DFT results

DFT-PBE predicts that Pb3SiSe (P3m1) (remark: doubtful) has a mean Pb-site bond distance (CN = 10) of 3.585 Å.